Computed values

r2SCAN+rVV10 predicts that Cs3Sr2Br5Cl2 [I4/mmm, tetragonal] has an electron density-of-states effective mass of 0.41 m0, a N_C (300 K) of 6.7e+18 cm^-3, an energy separation to the next conduction band of 0.46 eV, a m_h of 6.0 m0, a density of states effective mass of holes of 9.7 m0 and a N_v at room temperature of 7.6e+20 cm^-3.

DFT (r2SCAN) gives Zn4V2O9 [P21] an electron density-of-states effective mass of 5.3 m0, a N_C (300 K) of 3.1e+20 cm^-3, an energy separation to the next conduction band of 0.11 eV, a m_h of 3.1 m0, a density of states effective mass of holes of 5.9 m0 and a N_v at room temperature of 3.6e+20 cm^-3.

r2SCAN+rVV10 gives InSbSe3 [Pnma, orthorhombic] an electron density-of-states effective mass of 0.79 m0, a N_C (300 K) of 1.8e+19 cm^-3, an energy separation to the next conduction band of 0.28 eV, a m_h of 0.98 m0, a density of states effective mass of holes of 4.7 m0 and a N_v at room temperature of 2.5e+20 cm^-3.

r2SCAN+U predicts that Mn3O2(BO3) [P2/m, monoclinic] has an electron density-of-states effective mass of 0.87 m0, a N_C (300 K) of 2e+19 cm^-3, an energy separation to the next conduction band of the same spin of 0.88 eV, a m_h of 12 m0, a density of states effective mass of holes of 12 m0 and a N_v at room temperature of 1e+21 cm^-3.

r2SCAN+rVV10 gives AlC3NH8Cl2 [P-1] an electron density-of-states effective mass of 1.8 m0, a N_C (300 K) of 6.3e+19 cm^-3, an energy separation to the next conduction band of 0.54 eV, a m_h of 4.2 m0, a density of states effective mass of holes of 5.9 m0 and a N_v at room temperature of 3.6e+20 cm^-3.

DFT (r2SCAN) gives Ac4O2Se3F2 [P-3m1, trigonal] an electron density-of-states effective mass of 0.61 m0, a N_C (300 K) of 1.2e+19 cm^-3, an energy separation to the next conduction band of 0.58 eV, a m_h of 1.7 m0, a density of states effective mass of holes of 2.6 m0 and a N_v at room temperature of 1.1e+20 cm^-3.

DFT (r2SCAN) predicts that DyMoO4F [P21/c, monoclinic] has an electron density-of-states effective mass of 6.1 m0, a N_C (300 K) of 3.8e+20 cm^-3, an energy separation to the next conduction band of 0.00 eV, a m_h of 3.5 m0, a density of states effective mass of holes of 4.5 m0 and a N_v at room temperature of 2.4e+20 cm^-3.

r2SCAN+rVV10 predicts that SrYAgBr6 [P-31c, trigonal] has an electron density-of-states effective mass of 6.4 m0, a N_C (300 K) of 4e+20 cm^-3, an energy separation to the next conduction band of 0.00 eV, a m_h of 8.0 m0, a density of states effective mass of holes of 7.5 m0 and a N_v at room temperature of 5.1e+20 cm^-3.